First-principles data

We ran PBE on Ba2V5O9 (P4/mmm) and found that its largest atomic moment is 0.21 μB, its magnetisation is 0.00 T and its size of the spin polarisation at Fermi level is 0.0 %.